* c-BN, Wᵢ center: r²SCAN with HSE06 band edges (remark: a lower state may be missing; a charge may not be stable) lowest stable charge -2 e
* ζ-Nb₂O₅, As_Nb center: DD-RSH-CAM lowest stable charge -2 e
* wurtzite BeO in P63mc, Mo on Be's site: DD-RSH-CAM (remark: a further charge may be stable) lowest stable charge -4 e
* alpha-Ga2O3 in R-3c, As on O's site: HSE06 hybrid DFT (remark: not checked against measurements) lowest stable charge -1 e
* diamond-cubic Ge in Fd-3m, Cr_Ge center: DD-RSH-CAM (remark: a charge may not be stable; a further charge may be stable; this method missed its lab check) lowest stable charge -2 e
* monoclinic ZrO2 in P21/c, Ir on Zr's site: DD-RSH-CAM (remark: a further charge may be stable) lowest stable charge -3 e
* HfSiO4 in I41/amd, Mo on Si's site: HSE06 hybrid DFT (remark: a further charge may be stable; the carriers may be the host's own; a charge may not be stable) lowest stable charge -4 e
* ZnInGaO4 in R3m, Mg on In's site: DD-RSH-CAM (remark: this method missed its lab check) lowest stable charge -1 e
* ordered Hf₀.₅Zr₀.₅O₂ in P2₁, Cu_Zr center, alloy with an ordered atomic arrangement: HSE06 hybrid DFT (remark: a further charge may be stable; this method missed its lab check) lowest stable charge -3 e
* zincblende AlAs, Bᵢ center: DD-RSH-CAM (remark: a lower state may be missing; this method missed its lab check) lowest stable charge -1 e
* ordered In₀.₁₂₅Al₀.₈₇₅N in Cm, Fe_Al center, ordered-alloy cell, site 2a, N coordination number 4, mean interatomic distance to these N atoms 1.91 Å: r²SCAN with HSE06 band edges (remark: this method missed its lab check) lowest stable charge -1 e
* wurtzite InN in P6₃mc, Oᵢ center: DD-RSH-CAM (remark: a lower state may be missing; a further charge may be stable; this method missed its lab check) lowest stable charge 0.00 e
* bixbyite Dy₂O₃, B_O center: HSE06 hybrid DFT (remark: a charge may not be stable; a further charge may be stable) lowest stable charge -3 e
* β-SiC, Coᵢ center: r²SCAN with HSE06 band edges (remark: a lower state may be missing) lowest stable charge -1 e
* zincblende GaAs in F-43m, Nᵢ center: HSE06 hybrid DFT (remark: a lower state may be missing; this method missed its lab check) lowest stable charge -1 e
* ordered In₀.₇₅Al₀.₂₅As in P-43m, W_In center, alloy with an ordered atomic arrangement: r²SCAN+rVV10 with HSE06 band edges (remark: a further charge may be stable) lowest stable charge 0.00 e
* cubic Y₂O₃, C_Y center, Wyckoff position 24d, coordinated by 6 O at an average distance of 2.28 Å: r²SCAN with HSE06 band edges (remark: the carriers may be the host's own; a charge may not be stable; this method missed its lab check) lowest stable charge -3 e
* monoclinic HfO₂, Nb_Hf center: DD-RSH-CAM (remark: a charge may not be stable; this method missed its lab check) lowest stable charge -2 e
* 2H-WS₂ in P6₃/mmc, Ru_W center: r²SCAN+rVV10 with HSE06 band edges (remark: a lower state may be missing) lowest stable charge -1 e
* A-type La₂O₃, H_O center, Wyckoff 1a site, coordinated by 6 La and 6 O, mean neighbour distance 2.94 Å: HSE06 hybrid DFT (remark: a further charge may be stable; this method missed its lab check) lowest stable charge 0.00 e
* 2H-MoS₂, As_Mo center: DD-RSH-CAM (remark: a charge may not be stable; this method missed its lab check) lowest stable charge -2 e
* Ta3N5 in Cmcm, interstitial F: DD-RSH-CAM (remark: a lower state may be missing; this method missed its lab check) lowest stable charge -1 e
* alpha-Si₃N₄, Asᵢ center: DD-RSH-CAM (remark: a lower state may be missing; a charge may not be stable; a further charge may be stable; the carriers may be the host's own; this method missed its lab check) lowest stable charge -5 e
* ordered InAs₀.₂₅P₀.₇₅ in P-43m, Bᵢ center, alloy with an ordered atomic arrangement: HSE06 hybrid DFT (remark: a lower state may be missing; this method missed its lab check) lowest stable charge 0.00 e
* B₄C in Cm, Moᵢ center: DD-RSH-CAM (remark: a lower state may be missing; a charge may not be stable; this method missed its lab check) lowest stable charge -3 e
* tetragonal SnO, Ta_Sn center: HSE06 hybrid DFT (remark: a further charge may be stable; this method missed its lab check) lowest stable charge 0.00 e
* diamond cubic Si, Alᵢ center: r²SCAN with HSE06 band edges (remark: a further charge may be stable; a lower state may be missing) lowest stable charge 0.00 e
* B1 MgO, Fᵢ center: HSE06 hybrid DFT (remark: a lower state may be missing; a further charge may be stable; this method missed its lab check) lowest stable charge -1 e
* Si2ON2 in Cmc21, Re on Si's site: DD-RSH-CAM (remark: the carriers may be the host's own; a charge may not be stable) lowest stable charge -4 e
* InSb-I, Ruᵢ center: r²SCAN+rVV10 with HSE06 band edges (remark: a lower state may be missing; a further charge may be stable; this method missed its lab check) lowest stable charge 0.00 e
* inverse spinel Zn₂SnO₄ in P4₁22, Bi_Zn center, Wyckoff 4c, CN = 4 (O), d_avg = 1.99 Å: r²SCAN with HSE06 band edges (remark: a further charge may be stable) lowest stable charge 0.00 e
* quartz (SiO₂) in P3₂21, Se_O center: DD-RSH-CAM (remark: the carriers may be the host's own) lowest stable charge -2 e